Simulation summary

When V2TiO6 [C2/m] is calculated with r2SCAN+U, the zz component of the Ti electric-field-gradient tensor in its principal axis system is 4.76 ×10²¹ V/m², the quadrupole asymmetry parameter for titanium is 0.26, the absolute value of eQV_zz/h at the titanium nucleus is 28.4 MHz, the frequency of the uppermost Ti NQR line is 6.05 MHz, the zz component of the V electric-field-gradient tensor in its principal axis system is 6.16 ×10²¹ V/m² and the quadrupole asymmetry parameter for vanadium is 0.05.
We ran r2SCAN on Ir3MnSc2 [P6_3/mmc] and found that its zz component of the Sc electric-field-gradient tensor in its principal axis system is 0.26 ×10²¹ V/m², its quadrupole asymmetry parameter for scandium is 0.02, its absolute value of eQV_zz/h at the scandium nucleus is 1.36 MHz, its frequency of the uppermost Sc NQR line is 0.291 MHz, its zz component of the Mn electric-field-gradient tensor in its principal axis system is -5.13 ×10²¹ V/m² and its quadrupole asymmetry parameter for manganese is 0.03.
We ran r2SCAN on Sn3Pt4SrBa2 [P-4m2] and found that its zz component of the Ba electric-field-gradient tensor in its principal axis system is -5.88 ×10²¹ V/m², its quadrupole asymmetry parameter for barium is 0.43, its absolute value of eQV_zz/h at the barium nucleus is 33.6 MHz, its frequency of the uppermost Ba NQR line is 17.3 MHz, its zz component of the Sr electric-field-gradient tensor in its principal axis system is 9.06 ×10²¹ V/m² and its quadrupole asymmetry parameter for strontium is 0.00.
We ran r2SCAN on Ni8LaP5 [Pmmn] and found that its zz component of the La electric-field-gradient tensor in its principal axis system is -5.77 ×10²¹ V/m², its quadrupole asymmetry parameter for lanthanum is 0.09, its absolute value of eQV_zz/h at the lanthanum nucleus is 28.8 MHz and its frequency of the uppermost La NQR line is 6.16 MHz.
We ran r2SCAN+rVV10 on PaAcBa2As4 [P2/m] and found that its zz component of the Ac electric-field-gradient tensor in its principal axis system is 12.1 ×10²¹ V/m² and its quadrupole asymmetry parameter for actinium is 0.68.
We ran r2SCAN on Ti2MnFePt2Ga2 [P-4m2] and found that its zz component of the Ti electric-field-gradient tensor in its principal axis system is -0.89 ×10²¹ V/m², its quadrupole asymmetry parameter for titanium is 0.30, its absolute value of eQV_zz/h at the titanium nucleus is 5.29 MHz, its frequency of the uppermost Ti NQR line is 1.12 MHz, its zz component of the Mn electric-field-gradient tensor in its principal axis system is 0.21 ×10²¹ V/m² and its quadrupole asymmetry parameter for manganese is 0.00.
We ran r2SCAN+rVV10 on ScTeSe [Cmcm] and found that its zz component of the Se electric-field-gradient tensor in its principal axis system is 2.88 ×10²¹ V/m² and its quadrupole asymmetry parameter for selenium is 0.13.
We ran r2SCAN+rVV10 on PaS2I [Pmmn] and found that its zz component of the I electric-field-gradient tensor in its principal axis system is 12.4 ×10²¹ V/m², its quadrupole asymmetry parameter for iodine is 0.29, its absolute value of eQV_zz/h at the iodine nucleus is 206 MHz and its frequency of the uppermost I NQR line is 60.9 MHz.
When AlNaK2P2 [Ibam] is calculated with r2SCAN+rVV10, the zz component of the K electric-field-gradient tensor in its principal axis system is -1.49 ×10²¹ V/m², the quadrupole asymmetry parameter for potassium is 0.47, the absolute value of eQV_zz/h at the potassium nucleus is 2.18 MHz, the frequency of the uppermost K NQR line is 1.13 MHz, the zz component of the Na electric-field-gradient tensor in its principal axis system is 1.20 ×10²¹ V/m² and the quadrupole asymmetry parameter for sodium is 0.78.
We ran r2SCAN+U on Na2CrCO7P [P2_1/m] and found that its zz component of the Na electric-field-gradient tensor in its principal axis system is 1.00 ×10²¹ V/m², its quadrupole asymmetry parameter for sodium is 0.66, its absolute value of eQV_zz/h at the sodium nucleus is 2.52 MHz, its frequency of the uppermost Na NQR line is 1.35 MHz, its zz component of the Cr electric-field-gradient tensor in its principal axis system is -0.43 ×10²¹ V/m² and its quadrupole asymmetry parameter for chromium is 0.22.
When C8H10N4NiO6S2 [P-1] is calculated with r2SCAN+rVV10, the zz component of the Ni electric-field-gradient tensor in its principal axis system is -5.11 ×10²¹ V/m², the quadrupole asymmetry parameter for nickel is 0.47, the absolute value of eQV_zz/h at the nickel nucleus is 20.0 MHz, the frequency of the uppermost Ni NQR line is 10.4 MHz, the zz component of the S electric-field-gradient tensor in its principal axis system is 20.6 ×10²¹ V/m² and the quadrupole asymmetry parameter for sulfur is 0.39.
We ran r2SCAN+U on VMn3O8 [Cmc2_1] and found that its zz component of the V electric-field-gradient tensor in its principal axis system is 8.80 ×10²¹ V/m², its quadrupole asymmetry parameter for vanadium is 0.09, its absolute value of eQV_zz/h at the vanadium nucleus is 11.1 MHz and its frequency of the uppermost V NQR line is 2.37 MHz.
We ran r2SCAN+U on Ra3Fe2AmO9 [P-3m1] and found that its zz component of the Fe electric-field-gradient tensor in its principal axis system is 1.69 ×10²¹ V/m² and its quadrupole asymmetry parameter for iron is 0.00.
When IrNaH2Cl8 [C2/m] is calculated with r2SCAN+rVV10, the zz component of the Na electric-field-gradient tensor in its principal axis system is -0.64 ×10²¹ V/m², the quadrupole asymmetry parameter for sodium is 0.00, the absolute value of eQV_zz/h at the sodium nucleus is 1.61 MHz, the frequency of the uppermost Na NQR line is 0.803 MHz, the zz component of the H electric-field-gradient tensor in its principal axis system is 2.25 ×10²¹ V/m² and the quadrupole asymmetry parameter for hydrogen is 0.02.
When Ni2Mg5Sr [Immm] is calculated with r2SCAN, the zz component of the Sr electric-field-gradient tensor in its principal axis system is 5.55 ×10²¹ V/m², the quadrupole asymmetry parameter for strontium is 0.09, the absolute value of eQV_zz/h at the strontium nucleus is 40.9 MHz, the frequency of the uppermost Sr NQR line is 6.81 MHz, the zz component of the Ni electric-field-gradient tensor in its principal axis system is 0.44 ×10²¹ V/m² and the quadrupole asymmetry parameter for nickel is 0.31.
We ran r2SCAN+U on RhNiSr2O5 [Cc] and found that its zz component of the Ni electric-field-gradient tensor in its principal axis system is -6.06 ×10²¹ V/m², its quadrupole asymmetry parameter for nickel is 0.87, its absolute value of eQV_zz/h at the nickel nucleus is 23.7 MHz, its frequency of the uppermost Ni NQR line is 13.3 MHz, its zz component of the Rh electric-field-gradient tensor in its principal axis system is 8.54 ×10²¹ V/m² and its quadrupole asymmetry parameter for rhodium is 0.52.
When PtFeSc2C [P4/mmm] is calculated with r2SCAN, the zz component of the C electric-field-gradient tensor in its principal axis system is -1.96 ×10²¹ V/m² and the quadrupole asymmetry parameter for carbon is 0.00.
We ran r2SCAN+rVV10 on CsYBeTe3 [Cmcm] and found that its zz component of the Be electric-field-gradient tensor in its principal axis system is -0.26 ×10²¹ V/m², its quadrupole asymmetry parameter for beryllium is 0.71, its absolute value of eQV_zz/h at the beryllium nucleus is 0.332 MHz and its frequency of the uppermost Be NQR line is 0.179 MHz.
When Y6As3PS2 [C2/m] is calculated with r2SCAN, the zz component of the P electric-field-gradient tensor in its principal axis system is 0.62 ×10²¹ V/m², the quadrupole asymmetry parameter for phosphorus is 0.98, the zz component of the S electric-field-gradient tensor in its principal axis system is -0.90 ×10²¹ V/m², the quadrupole asymmetry parameter for sulfur is 0.43, the absolute value of eQV_zz/h at the sulfur nucleus is 1.52 MHz and the frequency of the uppermost S NQR line is 0.782 MHz.
We ran r2SCAN on Al6NbZr [P4/mmm] and found that its zz component of the Zr electric-field-gradient tensor in its principal axis system is -3.22 ×10²¹ V/m², its quadrupole asymmetry parameter for zirconium is 0.00, its absolute value of eQV_zz/h at the zirconium nucleus is 13.7 MHz, its frequency of the uppermost Zr NQR line is 4.11 MHz, its zz component of the Nb electric-field-gradient tensor in its principal axis system is -9.16 ×10²¹ V/m² and its quadrupole asymmetry parameter for niobium is 0.00.
We ran r2SCAN on KUSbO6 [Ima2] and found that its zz component of the Sb electric-field-gradient tensor in its principal axis system is -2.94 ×10²¹ V/m², its quadrupole asymmetry parameter for antimony is 0.44, its absolute value of eQV_zz/h at the antimony nucleus is 38.6 MHz and its frequency of the uppermost Sb NQR line is 11.2 MHz.
We ran r2SCAN on BiInPt5 [P4/mmm] and found that its zz component of the In electric-field-gradient tensor in its principal axis system is -1.70 ×10²¹ V/m², its quadrupole asymmetry parameter for indium is 0.00, its absolute value of eQV_zz/h at the indium nucleus is 31.7 MHz, its frequency of the uppermost In NQR line is 5.28 MHz, its zz component of the Bi electric-field-gradient tensor in its principal axis system is -10.7 ×10²¹ V/m² and its quadrupole asymmetry parameter for bismuth is 0.00.
When FeLaSi [Pnma] is calculated with r2SCAN, the zz component of the Si electric-field-gradient tensor in its principal axis system is -1.13 ×10²¹ V/m² and the quadrupole asymmetry parameter for silicon is 0.68.
We ran r2SCAN+U on SnCoNiF6 [P312] and found that its zz component of the Ni electric-field-gradient tensor in its principal axis system is 0.152 ×10²¹ V/m², its quadrupole asymmetry parameter for nickel is 0.00, its absolute value of eQV_zz/h at the nickel nucleus is 0.594 MHz, its frequency of the uppermost Ni NQR line is 0.297 MHz, its zz component of the Co electric-field-gradient tensor in its principal axis system is 9.65 ×10²¹ V/m² and its quadrupole asymmetry parameter for cobalt is 0.00.
When RhTiHf2 [P4/mmm] is calculated with r2SCAN, the zz component of the Hf electric-field-gradient tensor in its principal axis system is -9.80 ×10²¹ V/m², the quadrupole asymmetry parameter for hafnium is 0.99, the absolute value of eQV_zz/h at the hafnium nucleus is 798 MHz, the frequency of the uppermost Hf NQR line is 153 MHz, the zz component of the Ti electric-field-gradient tensor in its principal axis system is -3.41 ×10²¹ V/m² and the quadrupole asymmetry parameter for titanium is 0.00.
We ran r2SCAN on PtIrFe2 [I4/mmm] and found that its zz component of the Fe electric-field-gradient tensor in its principal axis system is -0.58 ×10²¹ V/m² and its quadrupole asymmetry parameter for iron is 0.00.
We ran r2SCAN on Ir2NbTi3 [Cmmm] and found that its zz component of the Nb electric-field-gradient tensor in its principal axis system is -5.33 ×10²¹ V/m², its quadrupole asymmetry parameter for niobium is 0.25, its absolute value of eQV_zz/h at the niobium nucleus is 41.3 MHz and its frequency of the uppermost Nb NQR line is 6.84 MHz.
When SrSeO4 [Cmcm] is calculated with r2SCAN, the zz component of the Sr electric-field-gradient tensor in its principal axis system is 2.54 ×10²¹ V/m², the quadrupole asymmetry parameter for strontium is 0.79, the absolute value of eQV_zz/h at the strontium nucleus is 18.7 MHz, the frequency of the uppermost Sr NQR line is 2.96 MHz, the zz component of the Se electric-field-gradient tensor in its principal axis system is 0.68 ×10²¹ V/m² and the quadrupole asymmetry parameter for selenium is 0.76.
When InZn13 [Fm-3c] is calculated with r2SCAN, the zz component of the In electric-field-gradient tensor in its principal axis system is 0.00 ×10²¹ V/m².
When Ca2GaGe3 [Cm] is calculated with r2SCAN, the zz component of the Ga electric-field-gradient tensor in its principal axis system is -4.13 ×10²¹ V/m², the quadrupole asymmetry parameter for gallium is 0.78, the absolute value of eQV_zz/h at the gallium nucleus is 17.1 MHz and the frequency of the uppermost Ga NQR line is 9.37 MHz.
When Ag2Zn4Al [R-3m] is calculated with r2SCAN, the zz component of the Ag electric-field-gradient tensor in its principal axis system is 4.34 ×10²¹ V/m², the quadrupole asymmetry parameter for silver is 0.00, the zz component of the Al electric-field-gradient tensor in its principal axis system is 0.33 ×10²¹ V/m², the quadrupole asymmetry parameter for aluminum is 0.00, the absolute value of eQV_zz/h at the aluminum nucleus is 1.16 MHz and the frequency of the uppermost Al NQR line is 0.349 MHz.
We ran r2SCAN on MgBe2TeO6 [C2/c] and found that its zz component of the Mg electric-field-gradient tensor in its principal axis system is 1.85 ×10²¹ V/m², its quadrupole asymmetry parameter for magnesium is 0.40, its absolute value of eQV_zz/h at the magnesium nucleus is 8.89 MHz, its frequency of the uppermost Mg NQR line is 2.59 MHz, its zz component of the Be electric-field-gradient tensor in its principal axis system is 0.23 ×10²¹ V/m² and its quadrupole asymmetry parameter for beryllium is 0.43.